Computed values

Compound & Symmetry & Case & Theory & Remark & Result \\
\hline
MgZn2O3 & Cm & - & MACE-MPA-0 (machine-learned potential) & - & cell volume per atom 12 Å³/atom \\
orthorhombic MoMn & No. 65 & (010)-oriented surface, d$_{slab}$ = 16.9 Å & WC & doubtful: it includes the strain energy of another functional's geometry & surface energy per unit area 3.0 J m-2 \\
ScS & - & (110)-oriented film, thickness ≈ 11 Å, La substituted for the outermost Sc & optB88-vdW & - & work function φ 2.9 eV \\
rutile GeO2 & P42/mnm & (100) surface, 9.0 Å film & PBE+D3(BJ) & - & conduction band minimum below the vacuum level 6.4 eV \\